DFT results

In–P bond cleavage in In(OH)₂(H₂O)-PH₂ (a cluster model of InP) by OH⁻ in aqueous solution (4 more H2O in the explicit shell, etchant at 1 mol/L, alternative route, not the lowest found, hydrolysis) was studied in PBE0-D3(BJ)/SMD//B3LYP-D4 (remark: this method missed its lab check; the metal has fewer neighbors than in many solids, so may react far more easily than its film; the metal may hold too few waters; ωB97M-V's barriers on metals are below measured ones), where its Gibbs energy barrier at 25 °C (largest rise from the reactants or any minimum reached first) equals 107.0 kJ/mol.